DFT results

## CaTiO₃ in the perovskite structure with 1 Na and 1 F substituting for Ca and O, respectively, per 8 f.u., configuration: lowest-energy found, stress: none, space group: Pm
r²SCAN+rVV10 results
remark: not checked against measurements
effective coordination number (ECoN) of Na: 6.8
maximum Na displacement from the ideal position: 0.14 Å
⟨Ti–X⟩ bond length: 1.944 Å
shortest bond distance involving titanium: 1.855 Å
effective coordination number (ECoN) of Ti: 5.8
maximum Ti displacement from the ideal position: 0.14 Å